Computed values

formula, symmetry, case, functional, remark, result
wurtzite CdSe, "P63mc, no. 186", Al interstitial, DD-RSH-CAM, the guest may have taken a host atom's site; this charge state isn't settled, "distance from the Al atom to its nearest neighbour, Se (charge +3) 2.38 Å; distance from the Al atom to its nearest neighbour, Se (charge +1) 2.41 Å"
C54 TiSi2, "Fddd, no. 70", Ti-site S, PBEsol, not checked against measurements, lowest principal value of the elastic dipole (positive if it expands the crystal) 4.5 eV; middle principal value of the elastic dipole (positive if it expands the crystal) 7.9 eV; highest principal value of the elastic dipole (positive if it expands the crystal) 8.8 eV
ordered Hf0.5Zr0.5O2, "Pc, no. 7", "Hf-site Fe, polar orthorhombic phase, Hf and Zr in alternate (001) planes, charge -1, spin 5/2, about C1 symmetry, nucleus: O with 1 Hf at 2.02 Å, 1 Fe at 2.07 Å and 1 Zr at 2.12 Å, 2.07 Å from the atom with the most spin", HSE06, -, principal ¹⁷O hyperfine value (smallest in size) -7.74 MHz; principal ¹⁷O hyperfine value (middle in size) -8.98 MHz; principal ¹⁷O hyperfine value (largest in size) -16.6 MHz; core-polarization part of the isotropic ¹⁷O hyperfine coupling 2.61 MHz
elementary step RhCl2* + H* → RhCl* + HCl* on Rh(111), -, -, rev-vdW-DF2, "this method missed its lab check; only an estimate, as no saddle converged", activation barrier from the separately adsorbed reactants 1.76 eV
"loss of one H atom from adsorbed CH2OH to the Al/Co-terminated CoAl(110) surface, leaving CHOH* and H*", -, -, RPBE//rev-vdW-DF2, not checked against measurements, reaction energy (each species adsorbed separately) -0.29 eV
RuF on Ru(0001) with 23.6 preadsorbed B atoms per nm², -, in-plane cell area 1.02 nm², rev-vdW-DF2, the layer has a lower arrangement that the search missed; the search may have missed a lower arrangement of the layer, net Bader charge on the adsorbate -0.57 e; work function change on adsorption -0.14 eV; highest harmonic wavenumber of the adsorbate 562 cm-1
"α-quartz SiO2(0001) with 9.7 geminal silanols per nm², after replacing 3.5 OH per nm² by Cl", -, "reaction OH(surface) + 1/2 Cl2(g) → Cl(surface) + 1/2 O2(g) + 1/2 H2(g), 1.44 nm² cell", RPBE//r²SCAN+rVV10, not checked against measurements, mean reaction energy (from zero up to this coverage) 1.94 eV
low-density non-crystalline InGaZnO4 (mass density 5.53 g/cm³), -, "In atom (neighbours O at 2.15, 2.20, 2.23, 2.24 and 2.27 Å; H at 1.93 Å; nearest metal In at 3.15 Å; 1.93 Å from the defect) at interstitial H (charge -1; as H on metal; nearest metals In at 1.9 Å, In at 2.0 Å, In at 3.6 Å, In at 3.7 Å and In at 3.7 Å)", HSE06 ΔSCF on r²SCAN geometries, "not checked against measurements; a learned potential made the glass; usually not the lowest form at this charge; without the cell's charged background, about 0.2 eV higher per unit of positive charge", core-level In 3d binding-energy shift (relative to its element's mean in the defect-free film) -0.24 eV